Calculated properties

compound & system & theory & remark & result \\
\hline
2H-WSe2 (P63/mmc) with Sb on 1% of the Se sites (3.2×10²⁰ cm⁻³) & bulk layered crystal, periodic array of neutral dopants, at the undoped r2SCAN+rVV10 lattice, no spin-orbit coupling & r2SCAN on r2SCAN+rVV10 geometries & not checked against measurements & Fermi level below the valence band edge (undoped host with as many holes in rigid bands) 0.200 eV; density of states at the Fermi level (undoped host with as many holes in rigid bands) 2.5e+21 per eV per cm³ \\
cadmium-doped γ-InSe, R3m, with Cd substituting for 2% of the In atoms (3.4×10²⁰ /cm³) & bulk layered host, neutral dopants in periodic supercell geometry at the site neighboring 3 Se and 1 In (top half of the layer in z), lattice held at undoped r2SCAN+rVV10 values, site sym. 3m, w/o SOC & TASK on r2SCAN+rVV10 geometries & not checked against measurements; another form is close in energy, and other methods may prefer it & Fermi level below the valence band edge 0.232 eV; Fermi level below the conduction band edge 1.704 eV \\
GaAs (space group F-43m) doped with 3.4×10²⁰ cm⁻³ Ca occupying 1.56% of the Ga sublattice & neutral dopants on a regular lattice, r2SCAN cell of the dopant-free crystal, SOC off & TASK on r2SCAN geometries & not checked against measurements & Fermi level below the valence band edge (undoped host with as many holes in rigid bands) 0.151 eV; density of states at the Fermi level (undoped host with as many holes in rigid bands) 3.5e+21 per eV per cm³ \\
Cu-substituted ZnTe (F-43m, Zn-site dopant fraction 6.25%, dopant concentration 1.1×10²¹ cm⁻³) & neutral dopants in a periodic supercell, lattice constants fixed at the undoped r2SCAN+rVV10 values, without SOC & TASK on r2SCAN geometries & not checked against measurements & Fermi level below the valence band edge (undoped host with as many holes in jellium) 0.257 eV \\